Computed values

1. HoAgGa (C2/m): r2SCAN average volume per atom 21 Å³/atom
2. Cu5VO6(AsO4) (P21/c): r2SCAN+U average volume per atom 12 Å³/atom
3. Zr10Ga3Bi3 (P-62m): r2SCAN average volume per atom 22 Å³/atom
4. Zr4Al2S (C2/m): r2SCAN average volume per atom 20 Å³/atom